Calculated properties

* LiCuClBr in P3m1: optB88-vdW formation energy -1.19 eV atom⁻¹
* YGa₄BN₆ in P3m1: PET-MAD-S 1.6 (machine-learned potential) formation energy -0.61 eV atom⁻¹
* PbFe₂SnO₆ in P4/mmm: PBEsol formation energy -1.18 eV atom⁻¹
* Mo₈N₅ in Cmmm: PBE formation energy -0.30 eV atom⁻¹